Q: What does LDA give for rhombohedral InGaAl3Sb5 [#160]?
A: The computed occupied-unoccupied gap is 0.045 eV.

Task: estimate the HSEsol result for monoclinic ScPt4In3 [#12].
Answer: computed bandgap energy 0.00 eV

Q: What does PBEsol give for a neutral Y vacancy (VY) (site 3 of 3) in triclinic Y5CS5 [#2] (33-atom simulation cell, with respect to the elemental phases)?
A: The formation energy is 4.74 eV.

Q: What does r2SCAN give for monoclinic YCu2O4 [#15] (remark: doubtful: the cells may differ in a second way, such as a distortion that only some of them made, so their differences needn't come from the stated change)?
A: The density of states within about 0.4 eV of the Fermi energy is 0.231 states/eV per atom, the spin polarisation of the electronic states near the Fermi level is 88.69 % and the largest atomic spin magnetic moment is 0.352 μB.

Task: estimate the LDA result for the (100) surface of tetragonal CrFeCo2 [#119] (3.5 Å thick layer).
Answer: density of states within about 0.2 eV of the Fermi energy 1.723 states/eV per atom, spin polarisation of the electronic states near the Fermi level 3.00 % and largest atomic spin magnetic moment 3.617 μB

Task: estimate the r2SCAN result for the (100) surface of YPdAuAg [I-4m2] (6.2 Å film).
Answer: mean distance to the closest neighbouring atom 2.899 Å, slab thickness d between the centres of the outermost atoms 4.479 Å and minimum nearest-neighbour distance 2.819 Å

Task: estimate the PBEsol result for the (100) surface of orthorhombic Hf2Zr3Rh3 [#71] (5.1 Å thick layer).
Answer: vacuum work function 3.94 eV

Q: What does HSE06+D3(BJ) give for a Ta-on-Nb substitution (TaNb) in hexagonal Nb2WMoSe8 [#187] (on 1 of 6 sublattice sites)?
A: The density of states within about 0.4 eV of the Fermi energy is 0.319 states/eV per atom.

Task: estimate the PBEsol result for the (110) surface of TaRu3Si2 [P4/mmm] (8.2 Å film).
Answer: vacuum work function 4.82 eV

Task: estimate the HISS result for the (001) surface of monoclinic Co2Pt3Ni4 [#12] (11.1 Å thick layer).
Answer: density of states within about 0.2 eV of the Fermi energy 0.207 states/eV per atom, spin polarisation of the electronic states near the Fermi level -6.87 % and largest atomic spin magnetic moment 2.484 μB

Task: estimate the AK13 result for Fe substituting for Si in orthorhombic Ba2SiO4 [Pnma] (1 in 4).
Answer: net spin magnetization integrated over the cell 4.001 μB and largest atomic spin magnetic moment 3.067 μB

Task: estimate the r2SCAN result for a N-on-O substitution (N_O) (next to 1 Hf and 2 V) in orthorhombic V4HfTiO10 [#38] (on 1 of 30 sublattice sites).
Answer: net spin magnetization integrated over the cell 23 μB and largest atomic spin magnetic moment 1.608 μB

Task: estimate the PBEsol+SOC result for B2 CoAl [#221].
Answer: density of states within about 0.4 eV of the Fermi energy 0.496 states/eV per atom

Task: estimate the r2SCAN+SOC result for tetragonal Hf3Si2 [#127].
Answer: density of states within about 0.2 eV of the Fermi energy 0.637 states/eV per atom

Q: What does r2SCAN give for monoclinic Ti3RhCo2Ir6 [#10]?
A: The V/N is 13.6 Å^3/atom.

Task: estimate the r2SCAN result for tetragonal LaIrGe2Si [#107].
Answer: density of states within about 0.4 eV of the Fermi energy 0.302 states/eV per atom

Task: estimate the PBEsol result for the (110) surface of cubic SmTl [#221] (5.5 Å thick layer).
Answer: vacuum work function 3.04 eV

Q: What does N12 give for a Bi-on-Se substitution (BiSe) (next to 3 Ga) in a sheet of ordered Ga0.5Al0.5Se (12.5% Bi doping) (remark: doubtful)?
A: The vacuum work function is 4.63 eV.

Q: What does r2SCAN+SOC give for hexagonal Ba2Sr3In5Sn [#187]?
A: The density of states within about 0.4 eV of the Fermi energy is 0.366 states/eV per atom.

Task: estimate the SevenNet-0 (machine-learned potential) result for monoclinic Y6AsN2S2 [#12].
Answer: heat of formation -1.56 eV/atom

Task: estimate the r2SCAN result for Hf substituting for Nb in NbS [P3m1] (1 in 18).
Answer: a 3.306 Å, unit cell dimension c 3.319 Å, average of the 6 shortest interatomic distances from the doping site 2.542 Å and per-atom volume change ΔV/V0 0.534 %

Task: estimate the r2SCAN+rVV10 result for monoclinic ordered Si2Se0.25S0.75 [#8].
Answer: heat of formation -0.28 eV/atom

Q: What does HSE06 give for the (10-10) surface of MgNi4Ga3 [R-3m] (4.7 Å film)?
A: The computed bandgap energy is 0.00 eV.

Q: What does r2SCAN+D3(BJ) give for a two-dimensional (2D) nanosheet of triclinic CuS2C2O6F6 [#2] (1-layer)?
A: The mean distance to the closest neighbouring atom is 1.424 Å, the thickness d from the bottommost to the topmost atom is 7.911 Å, the a is 4.750 Å and the unit-cell edge length b is 4.910 Å.